First-principles data

Within r²SCAN, a neutral hydrogen interstitial defect in GaSb (P3m1) (36-atom supercell, Sb-rich conditions) (remark: doubtful) is found to have a defect formation energy of 1.4 eV. A two-dimensional (2D) nanosheet of NiGa2S4 was studied in r²SCAN, where its density of states N(E) averaged over approximately EF ± 0.4 eV equals 0.026 states/eV per atom, its spin polarisation near the Fermi level equals -44.80 % and its largest single-site spin moment (m_max) equals 1.341 μ_B. The (100) surface of In3Ga2Sb5 (C2) (15.1 Å thick) was studied in PBE, where its IP equals 4.7 eV. Within PET-OMAD-S (machine-learned potential), the (10-10) surface of NiAg (R-3m) (5.4 Å thick) is found to have a surface formation energy of 1.4 J/m^2.